Compound; Symmetry; System; Theory; Remark; Result
amorphous ternary oxide containing indium and zinc in a mole ratio of 1 to 5; -; "O atom (bonded to 4 Zn; 2.96 Å from the defect) at an O vacancy with one H 3.5 Å away (charge -1; as H on metal; the missing O was bonded to 1 In and 3 Zn; the metals nearest to the vacant site are In at 1.6 Å, Zn at 1.9 Å, Zn at 2.6 Å, Zn at 2.6 Å and Zn at 3.0 Å)"; DFT (r2SCAN); "not checked against measurements; a learned potential made the glass; metals trap two of the electrons, and in HSE06 such forms are almost never as stable as charge +1; includes a lasting rearrangement of the glass; without the cell's charged background, about 0.2 eV higher per unit of positive charge; with the core hole its sign may differ"; "O 1s binding energy shift without final-state effects, relative to the O average in the defect-free film 0.41 eV; initial-state O 1s core-level binding energy shift relative to the same atom in the defect-free structure 0.33 eV"
AlN (P63mc) with C on 6.25% of the Al sites (3.0×10²¹ cm⁻³); -; periodic array of neutral dopants, at the undoped r2SCAN lattice, site symmetry m, no spin-orbit coupling; LAK on r²SCAN geometries; not checked against measurements; "mean energy of the minority-spin C p level in the conduction band (above the valence band edge) 5.58 eV; bottom of the minority-spin C p level in the conduction band (above the valence band edge) 5.25 eV; top of the minority-spin C p level in the conduction band (above the valence band edge) 5.79 eV; filling of the minority-spin C p level in the conduction band 0.0 %; share on C of the minority-spin C p level in the conduction band 45 %"
amorphous indium gallium zinc oxide with an atomic ratio of In:Ga:Zn = 1:1:2; -; "O atom (bonded to 2 In and 1 Ga; 3.39 Å from the defect) at interstitial H (charge +1; as a hydroxyl; nearest metals Zn at 2.3 Å, Zn at 2.4 Å, Ga at 2.8 Å, Zn at 3.1 Å and Ga at 3.2 Å)"; HSE06 on r²SCAN geometries; "such values missed their lab check; a learned potential made the glass"; C_Q(¹⁷O) 4.64 MHz
V_N–O pair near the Si₃N₄/Al₀.₂₅Ga₀.₇₅N heterointerface on the polar faces; -; interface 1: metal-face Al₀.₂₅Ga₀.₇₅N(0001)/Si₃N₄, 3.9 Å into Al₀.₂₅Ga₀.₇₅N; hybrid DFT (HSE06); one site in one model; "net spin magnetic moment in charge state -1 0.00 μB; d(O–Ga), shortest bond of the O atom, q = -1 1.840 Å; IAO partial charge on O (charge state -1) -0.75 e"
Si(110)–SiO₂ interface; -; "Si atom (bonded to 1 F at 1.59 Å, 2 O at 1.60 to 1.61 Å and 1 Si at 2.32 Å; bonded to the added F; 1.3 Å into the amorphous SiO2 from the interface) at a Si dangling bond (backed by two O and one Si) with added F (charge 0; 1.7 Å into the amorphous SiO2 from the interface) in a stack"; r²SCAN ΔSCF on HSE06 geometries; "atoms' shifts narrowly missed their lab check; one small model of the interface; the frozen core made Si's shifts 12% too large in test molecules"; XPS binding-energy shift of Si 2p from the same atom's defect-free value 0.84 eV
zinc-blende Si₀.₅Ge₀.₅; -; Fe atom occupying a Si lattice site, an ordered alloy, charge 0, spin 2, about C3v symmetry, nucleus: Si with 4 Ge at 2.40 to 2.42 Å, 3.92 Å from the atom with the most spin, mean of 3 alike; DD-PBE0 on HSE06 geometries; -; Voronoi atomic spin population ρ 0.014 electrons
bare Mo(110); -; "Si atom (in C8H20N2Si; bonded to H and 2 N, and to 2 Mo of the surface) of reacted SiH2(NEt2)2 (split into C8H21N2Si (on Mo) and H (on Mo)), coverage 0.65 per nm²"; PBEsol ΔSCF on r²SCAN+rVV10 geometries; "not checked against measurements; other products may be lower"; core-level Si 2p3/2 binding-energy shift (relative to Si bonded to 2 H and 2 N in gaseous SiH2(NEt2)2, after adding the adsorbate-free surface's work function) -0.76 eV
interstitial fluorine in amorphous indium gallium zinc oxide (In:Ga:Zn = 2:2:1); -; -; HSE06 (relaxed in HSE06); "a learned potential made the glass; not checked against measurements; a lower hop is often missed; one hop doesn't show how mobile it is"; site-to-site σ of the lowest single-hop barrier, F moving in charge state -1 0.48 eV
the gas-phase dissociation Hf(OMe)4(PMe3) → Hf(OMe)4 + PMe3; -; -; PBE0-D3(BJ)//ωB97X-D3(BJ); not checked against measurements; bond dissociation energy D_0 0.53 eV
β-Si₃N₄ (101̄0) with surface densities of 4.5 nm⁻² for NH₂ and 4.5 nm⁻² for NH; -; "Br atom (no bond to the surface; accepting 3 H bonds from N) of reacted HBr (split into Br (with no bond to the surface) and H (on N)), adsorbate coverage of 0.76 per nm²"; HSE06 ΔSCF on r²SCAN+rVV10 geometries; "not checked against measurements; other products may be lower"; Br 3d5/2 core-electron binding energy shift (ΔCEBE) relative to Br bound to H in an isolated HBr molecule -5.49 eV
[Ce(C₂H₆O₇P₂)(H₂O)₆]⁺ cation in water; -; "capped square antiprismatic, doublet, ligand bound by 1 alcohol OH and 2 phosphoryl O, protonated at coordinated alcohol O and phosphoryl O ×2; ligand, in any protonation state: 1-hydroxyethane-1,1-diphosphonate"; ωB97M-V/SMD//B3LYP-D4 with no outer waters; -; "q_IAO(Ce) 1.42 e; q_IAO(1-hydroxyethane-1,1-diphosphonate) -1.33 e; mean q_IAO per H₂O ligand 0.15 e; maximum hydrogen IAO charge 0.432 e; net spin population (α − β) on Ce 1.01"
α-quartz SiO2; P3221; Ga on Si's site next to interstitial Li, charge +1, spin 1/2, about C1 symmetry, nucleus: O with 2 Si at 1.59 to 1.64 Å, 2.52 Å from the atom with the most spin; DD-PBE0 on HSE06 geometries; HSE06, which gave the structure, may spread the hole too far; "isotropic part of the ¹⁷O hyperfine tensor -12.4 MHz; ¹⁷O dipolar hyperfine coupling T (A∥ = a_iso + 2T) -8.62 MHz; ¹⁷O quadrupole coupling constant -5.20 MHz; Voronoi atomic spin population ρ 0.043 electrons"
monoclinic hafnium dioxide; P2₁/c; Ba atom occupying a Hf lattice site next to a F atom occupying an O lattice site, most stable configuration of each charge state; hybrid DFT (HSE06); not checked against measurements; "relaxation volume (charge state -1, electron reservoir at the VBM) 18.4 Å3; charge-state -1 relaxation volume, Fermi level pinned to the conduction band edge 18.4 Å3; strain derivative of the defect formation energy, dE_f/dε, for biaxial tension in the (001) plane, q = -1, E_F at the VBM -373 meV/%; formation energy change per unit tensile strain under [100] uniaxial stress, q = -1, E_F at the valence band maximum -159 meV/%"
hydrogen-passivated Si(100)-2×1 surface with one hydrogen atom on each dimer atom; -; "etch step F2(g) → F (on a further Si and a further Si) + F (on the site's neighbour Si), with the surface's Si-Si parted (the first reaction of F2 near the Si-Si dimer bond of (*Si)2(*SiH)SiH; biaxially strained by -2%), simulation box with 1.14 nm² in-plane area"; r²SCAN+rVV10; not checked against measurements; energy of reaction (infinitely separated reactants to product) -5.92 eV
zinc-blende GaAs; F-43m; O on As's site, net spin 1 μB at charge 0 and 0 μB at charge -1; DD-r²SCAN; one charge is never the lowest (negative U); "ΔQ in the one-dimensional configuration coordinate diagram (0/-1) 10.78 amu^½ Å; maximum ionic displacement between the 0 and -1 charge states 1.04 Å"
amorphous ternary oxide containing indium and zinc in a mole ratio of 1 to 3; -; "H atom (of a hydroxyl; nearest O at 0.977 and 1.93 Å; its O has Zn at 2.03 Å (which has 5 O), Zn at 2.19 Å (3 O), Zn at 2.19 Å (5 O)) at interstitial H (charge -1; as a hydroxyl; nearest metals Zn at 2.5 Å, Zn at 2.6 Å, Zn at 2.7 Å, Zn at 2.7 Å and Zn at 2.8 Å)"; HSE06 on r²SCAN geometries; "such values missed their lab check, which had only other elements; a learned potential made the glass; it may ionize in a larger cell; metals trap two of the electrons, and in HSE06 such forms are almost never as stable as charge +1; includes a lasting rearrangement of the glass"; "²H quadrupolar coupling constant (C_Q) 0.259 MHz; quadrupolar asymmetry parameter η_Q 0.05"
reaction Al(C2H5)(dmap)* → Al(dmap)* + C2H5* on Al-terminated NiAl(100); -; dmap: 1-dimethylamino-2-propoxide; RPBE//rev-vdW-DF2; this method puts whole depositions too far uphill; ΔE_rxn (species adsorbed separately) -0.49 eV
chlorine loss from adsorbed SiClI₂ (SiClI₂* → SiI₂* + Cl*) on the Mo/Si-terminated (110) slab of tetragonal MoSi₂; -; -; r²SCAN+rVV10//rev-vdW-DF2; not checked against measurements; ΔE_rxn (species adsorbed separately) 0.12 eV
IGZO; R3m; Sr atom occupying an In lattice site; DD-RSH-CAM; -; Sr off-site displacement, q = +1 0.19 Å
4H-SiC; P63mc; Cl on C's site next to Sc on Si's site, 4H polytype, charge -1, spin 1/2, on the hexagonal site of C and the quasi-cubic site of Si, about C1 symmetry, nucleus: Sc with 3 C at 2.06 to 2.14 Å and 1 Cl at 2.33 Å, part of the defect, 3.7 Å from the atom with the most spin; DD-PBE0 on HSE06 geometries; -; Voronoi atomic spin population ρ 0.008 electrons
elementary step HCOOH* → COOH* + H* on Cl-covered Rh(211) with 5.6 preadsorbed Cl atoms per nm²; -; slab area 1.07 × 10⁻¹⁴ cm² per cell; harmonic transition-state theory on optB88-vdW//rev-vdW-DF2; "the same calculation in rev-vdW-DF2 missed its lab check on clean surfaces' barriers; the barrier may be too high, as the path starts above the reactants' lowest state; any barrier to entering the layer is left out"; log10 of the probability of reaction per impinging gas molecule at 300 °C, provided the layer does not block it -4.6
amorphous ternary oxide containing indium and zinc in a mole ratio of 2 to 1; -; "O atom (of a hydroxyl; neighbours In at 2.17 Å (which has 6 O), In at 2.20 Å (6 O); H at 0.972 Å; 0.97 Å from the defect) at interstitial H (charge -1; as a hydroxyl; nearest metals In at 2.4 Å, In at 2.6 Å, Zn at 2.7 Å, Zn at 2.7 Å and In at 2.8 Å)"; LAK ΔSCF on r²SCAN geometries; "a learned potential made the glass; it may ionize in a larger cell; metals trap two of the electrons, and in HSE06 such forms are almost never as stable as charge +1; without the cell's charged background, about 0.2 eV higher per unit of positive charge"; ΔBE(O 1s) relative to the O mean in the defect-free film 1.43 eV
aluminium nitride; -; Be atom occupying an Al lattice site next to a Zn atom occupying an Al lattice site, charge -1, spin 1/2, about Cs symmetry, nucleus: N with 1 Be at 1.84 Å and 3 Al at 1.87 Å, 2.78 Å from the atom with the most spin; hybrid DFT (HSE06); -; "¹⁴N isotropic hyperfine coupling constant 10.4 MHz; ¹⁴N anisotropic hyperfine constant b (A∥ = a + 2b) 4.68 MHz; ¹⁴N nuclear quadrupole coupling constant 0.73 MHz; electric field gradient asymmetry parameter 0.17; Voronoi atomic spin population ρ 0.088 electrons; atomic s spin population ρ_s (PAW sphere) 0.005 electrons"
transition state of the gas-phase protolysis Rh(EtCp)(cod) + HCl → Rh(cod)Cl + EtCpH; -; "singlet path; EtCpH: 1-ethylcyclopentadiene, cod: 1,5-cyclooctadiene"; ωB97X-D3(BJ); -; "imaginary frequency magnitude 298 1/cm; Hirshfeld fragment charge (first reactant) 0.47 e"